At the HSEsol level, the (11-20) surface of Ru2IrCo (P-6m2) (4.0 Å film) shows a density of states within about 0.2 eV of the Fermi level of 0.426 states/eV per atom, a spin polarisation near the Fermi level of 7.68 % and a largest spin moment on one atom of 2.240 μB.
According to vdW-DF-cx, neutral antisite Al on the As sublattice (Al_As) in GaAl3As2Sb2 (P-4m2) (32-atom simulation cell) has a theoretical widest gap near the Fermi level of 0.494 eV and a theoretical gap between filled and empty levels of 0.000 eV.
According to HISS, Hf2NbTe6 (C2/m) has a theoretical band gap of 0.00 eV.
According to r2SCAN, a Sb-for-Y substitution (Sb_Y) in 2H-YCuO2 (P6_3/mmc) (substituted fraction x = 1/8) has a lattice constant a of 3.537 Å, a lattice constant c of 11.36 Å, a mean distance from the doped site to its 6 nearest neighbours of 2.316 Å and a change in volume per atom of 0.480 %.
According to LDA, Zr2SO3I4 (P1) has a mean electron effective mass of 1.88 electron masses.
According to rMS-RPBEl, neutral antisite S on the Se sublattice (S_Se) (site 1 of 3) in TaSn2S3Se3 (P3m1) (36-atom simulation cell, with respect to the elemental phases) (remark: doubtful: it includes the strain energy of another functional's geometry) has a formation energy of -0.24 eV.
At the r2SCAN level, In substituting for Ga (site 3 of 3) in Sr2IrPt3Ga4 (C222) (1 in 12) shows a density of states within about 0.4 eV of the Fermi level of 0.404 states/eV per atom.
At the r2SCAN+rVV10 level, Ge substituting for B (site 2 of 2) in NiB4O7 (Cmcm) (6.25% Ge) shows a net spin moment of the cell of 7 μB and a largest spin moment on one atom of 1.579 μB.
According to SG4, the (001) surface of Ti3Rh2Pt2 (C2/m) (film thickness 18.8 Å) has a surface energy of 2.36 J/m².
At the LDA level, the (10-10) surface of NaClF2 (R-3m) (film thickness 8.6 Å) shows an electron affinity of 5.30 eV.
According to PBEsol+D3(BJ), CuBSSe (Cc) has a hole mass (harmonic mean over directions) of 0.406 m_e.
According to r2SCAN+rVV10, CoHfF6 (Fm-3m) (remark: doubtful: the run may have ended in a false, metastable or unconverged electronic or spin state) has a density of states within about 0.4 eV of the Fermi level of 0.517 states/eV per atom and a spin polarisation near the Fermi level of -100 %.